Compound, Case, Functional, Remark, Result
F-terminated Ge(111) (one F per surface Ge atom), "etch step (*Ge)3GeF + HF(g) → (*Ge)2GeF2 + *GeH (HF breaking the Ge-Ge back bond), periodic slab with a lateral area of 1.25 nm²", r2SCAN+rVV10, "a structure isn't fully relaxed; its k-points omit Γ, so the gap may be too wide", "computed electronic band gap of the thin slab prior to the step, with surface states included 1.37 eV"
gas-phase reaction [Sn(OtBu)2]2 → 2 Sn(OtBu)2, -, r2SCAN-D4//PBE0-D3(BJ), not checked against measurements, dissociation enthalpy (T = 298 K) 165.1 kJ mol⁻¹
amorphous indium-gallium oxide (1:2 In:Ga), "Ga atom (neighbours O at 1.87, 1.97, 2.03 and 2.10 Å; H at 1.55 Å; nearest metal Ga at 2.78 Å; 1.55 Å from the defect) at interstitial H (charge -1; as H on metal; nearest metals Ga at 1.5 Å, Ga at 2.2 Å, Ga at 2.8 Å, Ga at 3.1 Å and Ga at 3.7 Å)", HSE06 ΔSCF on r2SCAN geometries, "not checked against measurements; a learned potential made the glass; usually not the lowest form at this charge; includes a lasting rearrangement of the glass; without the cell's charged background, about 0.2 eV higher per unit of positive charge", gallium 2p core-level binding energy minus its mean value in the film without defects -0.57 eV
"H-passivated GaN(0001), except at the reaction site", "reaction H2(g) + CH3* → H* + CH4(g) (exchange with a surface group; the molecule's H atom bonds to the surface group's C atom, and the rest of the molecule stays on the surface) at a surface Ga atom, H-covered to 0.75 monolayer, next to an H-covered Ga, 1.05 nm² periodic surface cell", transition-state theory on ωB97M-V//r2SCAN+rVV10, not checked against measurements, log10 of the gas-surface reaction rate in s⁻¹ per free site at a reactant gas pressure of 1 Torr and 700 °C -1.8; log10 of the gas-surface reaction rate in s⁻¹ per free site at a reactant gas pressure of 1 Torr and 900 °C -0.9; log10 of the gas-surface reaction rate in s⁻¹ per free site at a reactant gas pressure of 1 Torr and 1100 °C -0.3
pristine Ru(0001), "reaction Ru(dmbd)(CO)3 → Ru(dmbd)(CO)2* + CO* (Ru(dmbd)(CO)3 = tricarbonyl(2,3-dimethylbutadiene)ruthenium) at a full inhibitor layer of butylphosphonic acid (bound by BuPO3H2 → PC4H10O3* + ½ H2; 5.7 per nm²), lateral cell area: 1.57 nm²", r2SCAN+rVV10, "not checked against measurements; a surface atom is drawn up, over an unknown barrier; includes a rearrangement of the surface; other bonds change too; the reference layer relaxed to a lower form; the top may be a constrained point on the way into the layer", ΔE‡ relative to the separated reactants 5.79 eV
bare Ru(0001) as against amorphous HfO2 with 6.7 × 10¹⁴ OH/cm², "initial uptake of tetrakis(dimethylamido)hafnium after the inhibitor benzaldehyde (100 Pa; a full layer wherever it stays), precursor pressure at the surface 10 Pa", transition-state theory on rev-vdW-DF2//r2SCAN+rVV10 (no better than guessing on published processes), "this method missed its lab check on sticking probabilities; first steps on ideal surfaces, not a film's selectivity; one patch of a glass that a learned potential made; this approach missed its lab check on selectivity; uptake on Ru(0001) may be too high", orders of magnitude by which uptake on Ru(0001) is faster than on HfO2 at 150 °C -5.9; orders of magnitude by which uptake on Ru(0001) is faster than on HfO2 at 250 °C -6.8; orders of magnitude by which uptake on Ru(0001) is faster than on HfO2 at 350 °C -7.2
"clean Si(001)-2×1, strained by −1.5% in its plane", "reaction Si2H6(g) → SiH3* + SiH3* (dissociative adsorption; the two halves go to facing atoms of two dimer rows) at whichever two nearby dimer atoms give the lowest path (bare Si and bare Si), 2.29 nm² cell", HSE06-D3(BJ)//r2SCAN+rVV10, not checked against measurements, "adsorption energy of the reactant before it reacts (negative values mean binding) -0.84 eV; reaction energy at the most stable site found, from separated reactants to product -2.72 eV"
bare Pt(111) surface, "C atom (in CO; bonded to O, and to 3 Pt of the surface) of the adsorbed product of the step Mo(CO)6 → Mo(CO)5* + CO*, areal coverage of 0.94 per square nanometer", r2SCAN+rVV10, the program warned about the relaxation's electronic state; the product may have lower forms, C-O bond distance 1.18 Å; smallest r(C–Pt) to a substrate atom 2.08 Å; maximum C–Pt bond distance to the substrate 2.09 Å; height above the topmost non-hydrogen atom of the adsorbate-free surface 1.4 Å
amorphous-phase Al2O3, one H2 molecule, PBE0-D3(BJ) on r2SCAN+rVV10 geometries, not checked against measurements; a learned potential made the glass, "binding energy at the deepest site in the host (free gas as zero, negative if bound, median across 5 cells) 0.03 eV"
β-Si3N4(0001) with 6.0 NH2 and 6.0 NH per nm², "C atom (in C8H8O2Ru; bonded to O and Ru; one of 2 alike) of the adsorbed product of the step Ru(chd)(CO)3 → Ru(chd)(CO)2* + CO (chd = 1,3-cyclohexadiene), coverage 0.67 per nm²", r2SCAN ΔSCF on r2SCAN+rVV10 geometries, not checked against measurements; the product may have lower forms, core-level C 1s binding-energy shift (relative to C bonded to O and Ru in gaseous Ru(chd)(CO)3) -2.51 eV; initial-state part of the C 1s shift (relative to C bonded to O and Ru in gaseous Ru(chd)(CO)3) -1.58 eV; final-state (screening) part of the C 1s shift (relative to C bonded to O and Ru in gaseous Ru(chd)(CO)3) -0.93 eV
pristine Cu(111), "full inhibitor layer of diethyl sulfide (bound by Et2S → C4H9S* + ½ H2), 2.7 molecules per nm² in a 1.48 nm² surface cell", r2SCAN+rVV10, the full layer is unfavourable at 200 °C and 100 Pa, "vacuum level relative to the Fermi level, E_vac − EF 3.11 eV"
an interstitial O2 molecule in amorphous In-Ga-Zn oxide (In:Ga:Zn = 3:1:1), "at a site beside a void where it rests at charge 0 as a triplet O2 molecule, with O bonded to no metal, and O bonded to no metal", DD-PBE0, "a learned potential made the glass; not checked against measurements, and a related check on crystals missed; one site in one model", effective electron correlation energy (U) 0.57 eV
non-crystalline HfO2 with 6.7 surface OH groups per square nanometer, "reaction O-H* + GaMe3 → O-GaMe2* + CH4 (GaMe3 = trimethylgallium), lateral cell area: 1.19 nm²", r2SCAN+rVV10, this method missed its lab check on barriers; one patch of a glass that a learned potential made, "ETS − EIS, with the adsorbed state as initial state (IS) 0.51 eV; ΔE‡ relative to the separated reactants -0.65 eV"
Ge-doped wurtzite AlN with Ge on 6.25% of cation sites and charge-compensating vacancies on 2.08% of cation sites, "0 GPa, Al44Ge3N48 quasirandom supercell, single configuration, one polar domain", HSE06, the same calculation in r2SCAN+rVV10 missed its lab check, "d33 5.8 pm/V; d31 -2.4 pm/V; d15 -2.7 pm/V; film piezoelectric modulus d33,f under substrate clamping, along c 4.38 pm/V"
beta-SiC, "Si self-interstitial, 3C polytype, charge +1, spin 1/2, about Cs symmetry, nucleus: C with 4 Si at 1.75 to 1.93 Å, 1.75 Å from the atom with the most spin", PBEsol on HSE06 geometries, this charge is never the stable one; the state is in doubt, "isotropic ¹³C hyperfine coupling constant 8.18 MHz; dipolar part of the ¹³C hyperfine interaction, (A∥ − A_iso)/2 2.29 MHz; net spin within the atom's Voronoi cell 0.023 electrons"
tetragonal P42/nmc Hf0.5Zr0.5O2, "-2% biaxial strain relative to the polar phase's (001) plane, lowest-energy orientation for this phase, one Hf16Zr16O64 SQS cell", LDA, the same calculation in r2SCAN+rVV10 missed its lab check; functionals disagree widely, "mean static relative permittivity at constant strain 44.5; static relative permittivity perpendicular to the film (constant strain, fourfold axis normal to the film) 18.8; minimum principal value of the static relative permittivity tensor at fixed strain 18.8; intermediate principal value of the clamped static dielectric tensor 50.2; largest principal static εr at constant strain 64.6"